First-principles data

With r2SCAN+rVV10, we obtain for the ZrO₂(001) (tetragonal zirconia structure)/Pb(111) interface a separation between the metal and substrate slabs of 2.92 angstrom.
Calculations on the Nb₂O₅(111) (B-type pentoxide structure)/W(110) interface with r2SCAN+rVV10 yield a separation between the metal and substrate slabs of 1.40 angstrom.
Calculations on the LiF(110) (rock salt structure)/Ru(0001) interface with r2SCAN+rVV10 yield a separation between the metal and substrate slabs of 2.48 angstrom.
With r2SCAN+rVV10, we obtain for the Sc₂Si₂O₇(110) (thortveitite structure)/In(101) interface a separation between the metal and substrate slabs of 2.60 angstrom.